Simulation summary

[r2SCAN+rVV10] 1L InSe on a TiN(100) electrode: work of separation without relaxation = 0.553 J/m2, interfacial spacing = 3.034 angstrom, work function Φ of the contact = 2.859 eV, shift of the vacuum level caused by the 2D overlayer = 1.167 eV
[DFT-r2SCAN] tin replacing silicon at the interface between MoSi2(110) and Si(111), 1.95 x 10^14 cm^-2 (remark: a nearly equal site gives another shift; the contact is strongly strained; an idealized interface; this method failed its lab check): total energy with the impurity replacing Si in the interior of Si minus that with it at the main interface site = 0.49 eV, substitutional dopant energy in the sixth silicon atomic layer from the interface, referenced to the primary interface site = 0.46 eV, solute energy relative to the main interface site (Si site, third atomic layer on the Si side) = 0.36 eV, ΔE vs. main interface site (Si site, atomic layer 1 of Si) = 0.40 eV, energy of the Si-site substitutional defect in the first atomic layer on the MoSi2 side, relative to the primary interface site = 0.00 eV, substitutional impurity energy on the silicon site in the bulk region of MoSi2, referenced to the principal interface site = 2.28 eV
[r2SCAN+rVV10] R-3m MoB2(10-14) on I4/mmm Ca4P2O(101): minimum interfacial distance = 2.00 angstrom, interface dipole = 2.59 eV
[r2SCAN+rVV10] BaSe(100)/BiO2(11-1) junction: work of separation per unit area = 0.68 J/m2, minimum interfacial distance = 2.67 angstrom, interface dipole = -0.65 eV
[r2SCAN+rVV10] Ta2N(0001)/InSb(111)A junction: minimum interfacial distance = 2.75 angstrom
[r2SCAN with HSE06 band edges] AlGaN2(000-1) contacted by YSe (remark: this method failed its lab check): barrier height Φ_Bn = 1.21 eV, barrier height Φ_Bp = 2.98 eV
[a dielectric-dependent hybrid+SOC] PbZrO3/SrZrO3 interface, (001) orientation, at the in-plane lattice constant of SrZrO3: valence band offset of the first layer with respect to the second layer = 1.284 eV, computed band gap E_g of the first layer = 3.606 eV, computed band gap E_g of the second layer = 5.925 eV
[DFT-r2SCAN] AlGaN2(10-10) contacted by Zr2Rh: interfacial energy per unit area (γ_int) = -0.85 J/m2
[r2SCAN+rVV10 with HSE06 band edges] AlSb(100)/CuInTe2(001) stack, fit 3 (remark: not checked against measurements): valence band offset of the film with respect to the substrate = -0.40 eV, conduction band offset of the film with respect to the substrate = 0.33 eV
[r2SCAN+rVV10] Pd(111)/orthorhombic perovskite-structured NaTaO3(001) (remark: this method failed a lab check: a work of adhesion's change between two substrates): interface separation energy = 1.00 J/m2, W_ad (capped at 2γ_metal) = 1.00 J/m2, wetting angle θ = 118 deg
[DFT-r2SCAN] crystalline NbZn/ZrO2 (remark: a learned potential made the glass; this method failed its lab check): eWF = 3.857 eV
[r2SCAN with HSE06 band edges] crystalline W3NbC4/ZrO2 (remark: a learned potential made the glass; doubtful): barrier height Φ_Bp = 3.936 eV
[r2SCAN+rVV10 with HSE06 band edges] SrMg2Sb2(0001)/Ba2SnO4(001) stack: valence band offset of the film with respect to the substrate = 3.38 eV, conduction band offset of the film with respect to the substrate = 0.25 eV
[DFT-r2SCAN] InGaAs2(110) contacted by NbO: interfacial energy per unit area (γ_int) = -0.72 J/m2
[r2SCAN+rVV10 with HSE06 band edges] VFeSb(110)/AlInN2(100) [wurtzite (11-20)] stack: valence band offset of the film with respect to the substrate = 1.88 eV, conduction band offset of the film with respect to the substrate = 0.81 eV
[DFT-r2SCAN] 4H-SiC(000-1) contacted by ScSe: interfacial energy per unit area (γ_int) = 1.22 J/m2